We ran rev-vdW-DF2 on a two-dimensional crystal of MoWTe4 [No. 12] (2 layers) and found that its ionization potential is 4.97 eV.